Computed values

ordered Zn2PI0.5Br0.5 in I-4, tetragonal | PET-OMAD-S (machine-learned potential) | wavenumber of the lowest-lying optical phonon at the Brillouin zone centre (negative if imaginary) 42.14 cm⁻¹
Rb2Ag2ThS4 in C2/m, monoclinic, on the lattice of K2Ag2ThS4 | r2SCAN | wavenumber of the lowest-lying optical phonon at the Brillouin zone centre (negative if imaginary) 62.12 cm⁻¹ | mean electronic dielectric constant ε∞ 5.050 | direction-averaged n(0) 2.247
CaF2-type PtAl2, -3.6% uniaxial strain along [001], other dimensions held | HSE12s | wavenumber of the lowest-lying optical phonon at the Brillouin zone centre (negative if imaginary) 253.2 cm⁻¹
V2Pb in I4/mmm, tetragonal | LDA | wavenumber of the lowest-lying optical phonon at the Brillouin zone centre (negative if imaginary) 147.3 cm⁻¹
Be2Hg2Zn3Te7 in R3m, rhombohedral | r2SCAN | wavenumber of the lowest-lying optical phonon at the Brillouin zone centre (negative if imaginary) 17.06 cm⁻¹
ordered Ga0.5Al0.5P in P-4m2, tetragonal, +0.5% biaxial strain in the (001) plane | PBEsol | wavenumber of the lowest-lying optical phonon at the Brillouin zone centre (negative if imaginary) 117.7 cm⁻¹ | direction-averaged lattice contribution to the thermal conductivity at 300 K 45.56 W/m·K | basal-plane (⊥ c) lattice thermal conductivity at T = 300 K 48.45 W/m·K | c-axis component of the lattice thermal conductivity tensor at 300 K 39.80 W/m·K | isotropic average of the lattice thermal conductivity tensor at 300 K in the absence of isotopic disorder 46.63 W/m·K
WMo2S4Te2 in Cm, +2% uniaxial strain along [010] | PET-OMat-S+D3(BJ) (machine-learned potential) | wavenumber of the lowest-lying optical phonon at the Brillouin zone centre (negative if imaginary) 86.31 cm⁻¹
Mg2SbN in R-3m, rhombohedral, on the lattice of Mg2BiN | r2SCAN | wavenumber of the lowest-lying optical phonon at the Brillouin zone centre (negative if imaginary) 42.43 cm⁻¹
PdPt3Zn4 in P4/mmm, tetragonal, on the lattice of PdAu3Zn4 | r2SCAN | wavenumber of the lowest-lying optical phonon at the Brillouin zone centre (negative if imaginary) 48.92 cm⁻¹
B20 CoSi, +3% uniaxial strain along [111], other dimensions held | PBEsol | wavenumber of the lowest-lying optical phonon at the Brillouin zone centre (negative if imaginary) 180.4 cm⁻¹
TiO in P-62m, hexagonal, -0.8% biaxial strain in the (10-10) plane | PET-MAD-S 1.6 (machine-learned potential) | wavenumber of the lowest-lying optical phonon at the Brillouin zone centre (negative if imaginary) 278.0 cm⁻¹
Y3RuZn2 in P4/mmm | PBEsol | wavenumber of the lowest-lying optical phonon at the Brillouin zone centre (negative if imaginary) 72.96 cm⁻¹